DFT results

GGA-PBEsol predicts that BiMgBaF (P4/nmm, No. 129) (-1% biaxial strain in the (001) plane) (remark: without LO-TO splitting) has a top optical phonon of 271 cm⁻¹.
GGA-PBEsol predicts that Al₂PdCuTi₂ (C2/m, No. 12) (remark: without LO-TO splitting) has a top optical phonon of 490 cm⁻¹.
HSE06+D3(BJ) predicts that ordered Zr₀.₅Ti₀.₅Te₂ (P2/m, No. 10) (+2.4% biaxial strain in the (100) plane) (remark: without LO-TO splitting) has a top optical phonon of 273 cm⁻¹.
GGA-PBEsol gives CsKS (P6₃/mmc, No. 194) (remark: without LO-TO splitting) a top optical phonon of 163 cm⁻¹.